First-principles data

A pair made of a nitrogen-site vacancy and an iron atom occupying a gallium lattice site in wurtzite GaN (charge 0, spin 2, about Cs symmetry, nucleus: Ga with 3 N at 1.94 to 1.96 Å, 3.05 Å from the atom with the most spin, mean of 2 alike) was studied in DD-PBE0 on HSE06 geometries, where its ⁶⁹Ga quadrupole coupling constant equals 34.2 MHz and its N↑ − N↓ in the atom's Voronoi cell equals -0.008 electrons.